Calculated properties

Formula  Case  Method  Remark  Result
otherwise H-covered diamond(001)-2×1  reaction H(g) + NH2* → NH* + H2(g) (abstraction by a radical) at a surface C atom, a neighbouring C bears H, 1.01 nm² cell  r2SCAN+rVV10  -  R(H-H) in the transition-state geometry, new bond 0.96 Å; R(N-H) in the transition-state geometry, bond broken 1.24 Å; lower limit of the transition-state imaginary frequency 1338 cm-1
H-terminated InN(0001̄)  reaction GeH4(g) + H* → GeH3* + H2(g) (exchange with a surface group; the molecule's H atom bonds to the surface group's H atom, and the rest of the molecule stays on the surface) at a surface N atom, H on three top atoms in four, 1.30 nm² cell  r2SCAN+rVV10  the saddle covers only part of the step  R(H-H) in the transition-state geometry, new bond 1.07 Å; R(Ge-H) in the transition-state geometry, bond broken 2.90 Å; R(N-H) in the transition-state geometry, bond broken 1.25 Å; lower limit of the transition-state imaginary frequency 1126 cm-1